Calculated properties

Within DFT-LDA, a bilayer of α-In2Se3-type Ga2Se3 (fourfold side up) on α-In2Se3-type Ga2Se3 (fourfold side down) in AbBcA BcAaB stacking (sites lettered from the bottom, anions in capitals) (remark: not checked against measurements) is found to have a vdW gap d_vdW (atomic plane to atomic plane) of 2.901 Å, a rigid-layer shear mode frequency of 16.1 1/cm and an interlayer breathing mode of rigid layers of 23.3 1/cm.

a 2 QL α-In2Se3 film (AcBbA BcCaB from bottom to top, four-coordinate sides face to face) (biaxial strain ε = -1%, site order: bottom to top, uppercase = anion) was studied in r²SCAN+rVV10 (remark: not checked against measurements; a layer's own planes slip at some shifts, so it may keep its form only by symmetry), where its vdW gap d_vdW (atomic plane to atomic plane) equals 3.156 Å, its electrostatic potential difference (vacuum above minus vacuum below) equals -3.6 mV, its rigid-layer shear mode frequency equals 11.4 1/cm, its interlayer breathing mode of rigid layers equals 20.8 1/cm, its change in average atomic-site electrostatic potential from the bottom layer to the top layer equals -4.4 mV and its interlayer electron transfer (bottom to top) equals 0.37 ×10¹² cm⁻².

an antiparallel bilayer of SnS2 in AbC AcB stacking (at +4% biaxial strain, sites lettered from the bottom, anions in capitals) was studied in rev-vdW-DF2 (remark: not checked against measurements; sensitive to the choice of valence shells), where its vdW gap d_vdW (atomic plane to atomic plane) equals 2.817 Å.

the SeWS/SWSe bilayer of Janus WSSe in the AbA BcB configuration (anion positions in capital letters, lowest atomic plane first) was studied in r²SCAN+rVV10 (remark: not checked against measurements), where its vdW gap d_vdW (atomic plane to atomic plane) equals 3.098 Å, its electrostatic potential difference (vacuum above minus vacuum below) equals -63.3 mV, its rigid-layer shear mode frequency equals 15.6 1/cm, its interlayer breathing mode of rigid layers equals 27.0 1/cm, its valence-band splitting Δv(K) between the two highest bands equals 67 meV and its change in average atomic-site electrostatic potential from the bottom layer to the top layer equals -62.7 mV.

an antiparallel bilayer of MoSi2N4 in AbBcBbA BaAcAaB stacking (anion positions in capital letters, lowest atomic plane first) was studied in rev-vdW-DF2 (remark: not checked against measurements; sensitive to the choice of valence shells), where its vdW gap d_vdW (atomic plane to atomic plane) equals 2.895 Å.

Within DFT-LDA, an R-type MoSe2 homobilayer with AbA BcB stacking (1 GPa out-of-plane compression, bottom-to-top site notation, anions capitalized) (remark: not checked against measurements) is found to have a vdW gap d_vdW (atomic plane to atomic plane) of 2.929 Å, an electrostatic potential difference (vacuum above minus vacuum below) of -84.4 mV, a rigid-layer shear mode frequency of 23.4 1/cm, an interlayer breathing mode of rigid layers of 36.5 1/cm, a valence-band splitting Δv(K) between the two highest bands of 96 meV and a change in average atomic-site electrostatic potential from the bottom layer to the top layer of -79.4 mV.

an antiparallel PtSe2/SnS2 heterobilayer with AbC AcB stacking (PtSe2 on top) (stacking notation starts at the bottom, capitals mark anions, common in-plane lattice imposed on the layers) was studied in rev-vdW-DF2 (remark: not checked against measurements; sensitive to the choice of valence shells), where its vdW gap d_vdW (atomic plane to atomic plane) equals 2.931 Å.

Within rev-vdW-DF2, an antiparallel bilayer of WS2 in AbA BaB stacking (anion positions in capital letters, lowest atomic plane first) (remark: not checked against measurements; sensitive to the choice of valence shells) is found to have a vdW gap d_vdW (atomic plane to atomic plane) of 3.057 Å.

a 0°-aligned PtSe2-on-HfSe2 heterobilayer in the AbC AbC registry (stacking notation starts at the bottom, capitals mark anions, common in-plane lattice imposed on the layers) was studied in optB86b-vdW (remark: not checked against measurements; sensitive to the choice of valence shells), where its vdW gap d_vdW (atomic plane to atomic plane) equals 2.911 Å.

a bilayer of α-In2Se3-type In2S3 (fourfold side down) in AbBcA BaAcB stacking (anion positions in capital letters, lowest atomic plane first) was studied in optB86b-vdW (remark: not checked against measurements; rough, as the gap is nearly or fully closed; a layer's own planes slip at some shifts, so it may keep its form only by symmetry; sensitive to the choice of valence shells), where its vdW gap d_vdW (atomic plane to atomic plane) equals 2.920 Å.

Within optB86b-vdW, an AbbA BccB-stacked parallel InSe bilayer (biaxial strain ε = -1%, site order: bottom to top, uppercase = anion) (remark: not checked against measurements; sensitive to the choice of valence shells) is found to have a vdW gap d_vdW (atomic plane to atomic plane) of 3.031 Å.

an AbA BcB-stacked parallel heterobilayer of WS2 atop MoS2 (stacking notation starts at the bottom, capitals mark anions, common in-plane lattice imposed on the layers) was studied in rev-vdW-DF2 (remark: not checked against measurements; sensitive to the choice of valence shells), where its vdW gap d_vdW (atomic plane to atomic plane) equals 3.040 Å.